{"formula": "cyclo[C(CHCH3)CHCHCHCH] surface species on molybdenum (110)", "xc": "r2SCAN+rVV10//rev-vdW-DF2", "remark": "the same calculation in rev-vdW-DF2 missed its lab check on binding energies", "G_ads (harmonic), 10 Pa, 200 °C [eV]": -2.75, "G_ads (harmonic), 10 Pa, 300 °C [eV]": -2.45, "G_ads (harmonic), 10 Pa, 400 °C [eV]": -2.15}
{"formula": "PH3/Ru(0001)", "xc": "RPBE//rev-vdW-DF2", "remark": "the same calculation in rev-vdW-DF2 missed its lab check on binding energies; some starts fell apart, so it may be short-lived", "G_ads (harmonic), 10 Pa, 200 °C [eV]": 0.07, "G_ads (harmonic), 10 Pa, 300 °C [eV]": 0.29, "G_ads (harmonic), 10 Pa, 400 °C [eV]": 0.51}